Computed values

With DFT (LDA), we obtain for the (100) facet of Bi2 Rh1 Y1 in P4/nmm (4.5 Å thick film) an electron work function of 4.3 eV.
With vdW-DF-C09, we obtain for the (101) facet of Al1 Mg4 Sn1 in P4/mmm (3.9 Å thick film) an electron work function of 3.3 eV.
Calculations on the (001) surface of β-LiSn in I41/amd (17.1 Å film) with optPBE-vdW yield an electron work function of 4.1 eV.
Calculations on the (010) facet of C1 Nb1 V1 in Pnma (8.9 Å thick film) with vdW-DF3-opt2 yield an electron work function of 3.8 eV.
With WC, we obtain for the (11-20) surface of LaAu2ZnAl2 in P-3m1 (8.8 Å film) an electron work function of 3.7 eV.
Calculations on the (110) facet of Nb1 O4 Ru1 in I4_1md (9.6 Å thick film) with SOGGA (remark: doubtful) yield an electron work function of 6.0 eV.
With hybrid DFT (HSE06), we obtain for a thin film exposing the (10-10) face of C1 Hf1 Nb1 Sn1 (slab thickness of about 8 Å) an electron work function of 3.8 eV.
Calculations on the (100) surface of YTiNbIr2 in I-4m2 (6.5 Å film) with r2SCAN+SOC yield an electron work function of 4.1 eV.
Calculations on a thin film exposing the (110) face of Co1 Rh1 (thickness ≈ 9 Å, indexed as {100} in the underlying cubic cell, Ni substituted for the outermost Co) with DFT-PBEsol yield an electron work function of 5.0 eV.
Calculations on the (11-20) facet of Cr1 Mo1 W1 in P3m1 (4.3 Å thick film) with hybrid DFT (HSE06) yield an electron work function of 4.6 eV.
Calculations on the (001) facet of C3 Mo2 V2 in C2/m (5.1 Å thick film) with mBEEF yield an electron work function of 3.7 eV.
Calculations on the (110) facet of Bi1 Ga1 Hf2 Pt2 in I-42d (8.9 Å thick film) with DFT-PBEsol yield an electron work function of 4.1 eV.
With TASK, we obtain for the (110) facet of Al5 Ir1 Rh4 in P4/mmm (8.4 Å thick film) an electron work function of 4.7 eV.
Calculations on the (001) facet of Ge6 Ir4 La1 in I-42m (4.5 Å thick film) with DFT-PBEsol yield an electron work function of 4.8 eV.
With DFT (r2SCAN), we obtain for the (0001) facet of Ir in P6_3/mmc (4.4 Å thick film) an electron work function of 5.5 eV. Measurements on Ir (Fm-3m) find a work function of 5.27 eV (thermionic).
With LDA+SOC, we obtain for a 2D slab of Se2 Ti1 in P6_3/mmc (thickness 1 layer) (remark: doubtful) an electron work function of 5.6 eV.